{"compound": "antipolar Pbca ZrO2 (211) slab in vacuum (5 cation layers)", "system": "hkl in the 10.1 × 5.3 × 5.1 Å cell setting, NH-for-O substitution at 4 per 91 Å² on each face", "method": "LDA on r2SCAN+rVV10 geometries", "remark": "not checked against measurements; sensitive to the arrangement of H", "abs(E_vac(top face) − E_vac(bottom face)) [eV]": 0.00}